DFT results

formula & symmetry & case & functional & result \\
\hline
Pt4Ni3 & R3 & spins alternating (0001) planes & DFT (r2SCAN) & ρ$_{calc}$ 16.76 g/cm³; average nearest-neighbor distance 2.611 Å \\
PtAl$_{5}$ & P-3m1, No. 164 & - & rev-vdW-DF2 & cell volume per atom 16 Å^3/atom \\
YRu$_{4}$Sn$_{6}$ & I-42m, No. 121 & - & MS-B86bl & calculated band gap 0.0 eV \\
La$_{4}$SbSe$_{2}$S & Fmmm, No. 69 & - & vdW-DF-cx & D(E) averaged from about 0.4 eV below to about 0.4 eV above E$_{F}$ 0.557 states/eV per atom \\